First-principles data

When monoclinic Ba5Ag6C32 (P2/m) is calculated with r2SCAN, the bulk modulus B is 91 GPa.
We ran r2SCAN on cubic Cd2Cr3IrS8 (P4_332) and found that its bulk modulus B is 95 GPa.
When triclinic Al3VO6 (P-1) is calculated with r2SCAN+U, the bulk modulus B is 246 GPa.
When monoclinic RbGaS2 (C2/c) is calculated with r2SCAN, the bulk modulus B is 32 GPa.
We ran r2SCAN on tetragonal LiRuAlSi (P4mm) and found that its bulk modulus B is 127 GPa.
When tetragonal ScTiSb (P4/nmm) is calculated with r2SCAN+rVV10, the bulk modulus B is 98 GPa.
When cubic ordered PtGa1.5Al0.5 (Pn-3m) is calculated with r2SCAN, the bulk modulus B is 138 GPa.
When rhombohedral Ba16Hf15TeO48 (R3m) is calculated with r2SCAN, the bulk modulus B is 166 GPa.
When tetragonal HfZnGa2 (P4/mmm) is calculated with r2SCAN, the bulk modulus B is 116 GPa.
When NiAl4GeO9 (P-1) is calculated with r2SCAN+U, the bulk modulus B is 244 GPa.
We ran r2SCAN on Li4WO5 (P-1) and found that its bulk modulus B is 94 GPa.
We ran r2SCAN on Ti5N4 (P-3m1) and found that its bulk modulus B is 252 GPa.
We ran r2SCAN on orthorhombic NaAuIn4 (Cmcm) and found that its bulk modulus B is 47 GPa.
We ran r2SCAN on rhombohedral Ta3C (R-3m) and found that its bulk modulus B is 243 GPa.
When tetragonal BeAlF5 (P4/n) is calculated with r2SCAN, the bulk modulus B is 63 GPa.
When rhombohedral Sr3Bi2O6 (R-3) is calculated with r2SCAN, the bulk modulus B is 70 GPa.
We ran r2SCAN on orthorhombic WRu2Ir (Pmm2) and found that its bulk modulus B is 348 GPa.
When tetragonal InGaAl2N4 (I-42m) is calculated with r2SCAN, the bulk modulus B is 188 GPa.
When cubic VCoPo (F-43m) is calculated with r2SCAN, the bulk modulus B is 74 GPa.
When sulvanite-type Cu3VTe4 (P-43m) is calculated with r2SCAN, the bulk modulus B is 34 GPa.
When tetragonal Fe4GaB4 (P-4m2) is calculated with r2SCAN, the bulk modulus B is 223 GPa.
When tetragonal RbSrBi (P4/nmm) is calculated with r2SCAN+rVV10, the bulk modulus B is 16 GPa.
When rhombohedral KSc2Hf5N8 (R-3m) is calculated with r2SCAN, the bulk modulus B is 195 GPa.
We ran r2SCAN on tetragonal Y2Ta3Ge4 (P4_12_12) and found that its bulk modulus B is 146 GPa.
We ran r2SCAN+rVV10 on tetragonal BaLa3Ac2Sb2Te4 (P4/mmm) and found that its bulk modulus B is 52 GPa.
When monoclinic TiTaFeCoAs2 (P2_1/m) is calculated with r2SCAN, the bulk modulus B is 180 GPa.
When rhombohedral Cu3NiTe8 (R-3) is calculated with r2SCAN, the bulk modulus B is 56 GPa.
We ran r2SCAN on monoclinic KMg2PTe (C2/m) and found that its bulk modulus B is 31 GPa.
We ran r2SCAN on cubic Mg6AlO8 (Fm-3m) and found that its bulk modulus B is 150 GPa.
We ran r2SCAN on tetragonal Ti13Ta2NbN16 (P4/mmm) and found that its bulk modulus B is 304 GPa.
We ran r2SCAN on Zr3CoAl5 (P-3m1) and found that its bulk modulus B is 125 GPa.
We ran r2SCAN+D4 on trigonal W12Po2Se11S11 (P3) and found that its bulk modulus B is 50 GPa.